According to r2SCAN, the (1 0 2) face of Au₇ZnAl₂ [I4/mmm] has a surface energy γ of 0.86 J/m^2.

According to r2SCAN, the (10-11) face of Mn₂AlC [P6₃/mmc] has a surface energy γ of 1.82 J/m^2.